compound & symmetry & case & theory & surface energy [J/m²] \\
\hline
Ga4P2AsSb(11-20) slab & R3m, No. 160 & 6.0 Å film & PBEsol & 0.7 \\
Ga3PAs2(010) slab & Imm2, No. 44 & 17.8 Å film & MACE-MPA-0 (machine-learned potential) & 0.6 \\